Simulation summary

gallium zinc oxide (amorphous, 2 Ga per 1 Zn), O atom (bonded to 3 Ga; 2.56 Å from the defect) at interstitial H (charge -1; as H on metal; nearest metals Zn at 1.6 Å, Ga at 1.8 Å, Ga at 2.9 Å, Zn at 3.1 Å and Zn at 3.2 Å); r2SCAN (remark: such values missed their lab check; a learned potential made the glass; usually not the lowest form at this charge); oxygen-17 quadrupolar coupling C_Q: 5.75 MHz; quadrupolar asymmetry parameter ηQ: 0.09
clean Co(0001) single-crystal surface, ordered monolayer of the phosphonic acid C18H39O3P (R-PO(OH)2 → RPO3* + H2, R = octadecyl), 3.17 molecules/nm², 1 per cell; BEEF-vdW on rev-vdW-DF2 geometries (remark: this kind of calculation missed its lab check; such changes were mostly too negative); ΔΦ: -1.25 eV
CH3CHOH adsorbed on Ru(0001) precovered with 5.9 CH3 per nm², 1.02 nm² cell; optB88-vdW//rev-vdW-DF2 (remark: the same calculation in rev-vdW-DF2 missed its lab check on clean surfaces); energy of formation from CH4(g), H2O(g) and H2(g): 1.51 eV; weakening of adsorption relative to the clean surface (positive if weaker): 0.26 eV
clean InP(110) surface, N atom (in NH2; bonded to 2 H, and to In of the surface) of the adsorbed product of the step NH3 → NH2* + H* (NH3 dissociates at a bond to H), adsorbate coverage of 0.68 per nm²; r²SCAN+rVV10 (remark: the product may have lower forms); bonded N–H distance: 1.02 Å; length of the N-In bond to the substrate: 2.07 Å; z coordinate relative to the highest non-hydrogen atom of the slab without adsorbate: 1.6 Å
alpha-quartz SiO2 (P3221), P on Si's site next to interstitial H, net spin 1 μB at charge +1 and 0 μB at charge 0, in a metastable form at charge 0; HSE06 (remark: it has rearranged away from the named sites; one charge is never the lowest (negative U); such values missed their lab check); E_rel (q = +1, from the q = 0 geometry): 1.77 eV; E_rel (q = 0, from the q = +1 geometry): 2.05 eV
cubic TiN (Fm-3m), open-type step running in the [11-2] direction on the (111) facet with nitrogen termination, unreconstructed one-layer steps separated by 13.4 Å terraces on vicinal (7 11 9), minimum-energy edge termination in PBEsol with chemical potentials halfway between their limits, edge atom with fewest neighbors is N with 3, 1 fewer N per repeat length than bulk and terraces account for; PBEsol (remark: such dipoles came out smaller than the few measured ones); step dipole per period along the edge (positive values lower the work function): 2.528 D
uncovered (110) face of tungsten, band of the W-O stretch of O bonded to C and W (mixed with the symmetric W-C stretch of C bonded to Mo, O and three W; 2 modes per cell) at the reacting site after the step Mo(CO)6 → Mo(CO)5* + CO*, simulation cell of 1.1 nm²; r²SCAN+rVV10 (remark: not checked against measurements; the product may have lower forms); out-of-plane IR intensity per cell: 0.4 km/mol
gaseous Co(EtCp)(OH), name: (ethylcyclopentadienyl)(hydroxo)cobalt; ωB97M-V without VV10//ωB97X-D3(BJ); total dipole moment: 1.99 D
clean m-HfO2(-111), ligand transfer O* + SiF4 → O-SiF3* + F*, which hands F to a top Hf atom (originally bonded to 6 O), cell area 1.31 nm²; rev-vdW-DF2//r²SCAN+rVV10 (remark: not checked against measurements); reactant adsorption energy before reaction (negative means binding): -1.61 eV; energy of reaction, separated reactants to product: -1.64 eV; energy change of reaction from isolated reactants to product, best site found: -1.78 eV
initial complex formed between Al(C2H5)(OH)2 and H2O in the gas phase before protolytic cleavage to Al(OH)3 and C2H6, multiplicity = 1; ωB97X-D3(BJ); entropy change from the isolated reactants at 298 K and 1 bar: -125.3 J/(mol K); Σq_Hirshfeld (atoms of reactant 1): -0.26 e
cubic GaAs (F-43m), Ni substituting for Ga at the Ga core of a 90° Shockley partial, Burgers vector 1/6⟨112⟩, line along ⟨110⟩, glide plane (111), core structure: glide set, with the double-period reconstruction, one defect per 16.0 Å of line; dielectric-dependent r²SCAN hybrid on r²SCAN geometries (remark: the same calculation in r2SCAN missed its lab check in Si); defect–dislocation interaction energy at EF = Eg/2 above the VBM, attraction counted as positive, charge 0 at the core and -1 in bulk: 0.51 eV
niobium-doped GeO2 in the rutile (P42/mnm) structure (Nb on 4.17% of Ge sites, 1.5×10²¹ Nb atoms per cm³), periodically doped with neutral impurities, r2SCAN cell parameters from before doping, excluding SOC; TASK on r²SCAN geometries (remark: not checked against measurements); minority-channel Nb d-level centroid in the conduction band, E − E_VBM: 5.15 eV; minimum energy of the minority-spin Nb d band within the conduction band, measured from the valence-band edge: 4.77 eV; maximum energy of the minority-spin Nb d level within the conduction band above the VBM: 5.45 eV; electron filling of the minority-spin niobium d level within the conduction band: 0.0 %; Nb-projected weight of the minority-spin Nb d level within the conduction band: 69 %